Calculated properties

[r²SCAN] CuAlSnSe4 (space group I-4), neutral Se vacancy, Se-rich: energy of formation = 2.1 eV
[r2SCAN+rVV10] Zr₂PS₂ (space group R3̄m), neutral vacant sulfur site, S-rich: energy of formation = 3.4 eV
[r2SCAN+rVV10] Sb₈Te₉ (space group R3̄m), neutral vacant tellurium site, Te-rich: energy of formation = 1.6 eV
[r2SCAN+U] inverse spinel NiGa₂O₄ (space group Imma), neutral vacant nickel site, Ni-rich: energy of formation = 4.6 eV
[r²SCAN] Ti₃ON₃ (space group I4̄3m), neutral vacant nitrogen site, N-rich: energy of formation = 3.0 eV
[r2SCAN+rVV10] HgCd4Te5 (space group R3m), neutral Hg vacancy, Hg-rich: energy of formation = 1.5 eV
[r²SCAN] La3Pd3Al (space group Cmcm), neutral Pd vacancy, Pd-rich: energy of formation = 2.0 eV
[r²SCAN] LaLuO2 (space group R-3m), neutral O vacancy, O-rich: energy of formation = 6.7 eV